Computed values

Crystal & Space group & Case & Functional & Result \\
\hline
Ta4Al3Si3 & P2/c, no. 13 & 2 + 2 superlattice & DFT (r2SCAN) & mean interatomic distance between aluminum and its 12 nearest neighbouring atoms 2.834 angstrom; mean interatomic distance between silicon and its 12 nearest neighbouring atoms 2.794 angstrom \\
CdTiAlGa & Pmmm, no. 47 & 1 + 1 superlattice & DFT (r2SCAN) & mean interatomic distance between aluminum and its 12 nearest neighbouring atoms 2.868 angstrom \\
Pd4Ag2AlGa & Pmmm & 1 + 1 superlattice & DFT (r2SCAN) & mean interatomic distance between aluminum and its 12 nearest neighbouring atoms 2.690 angstrom \\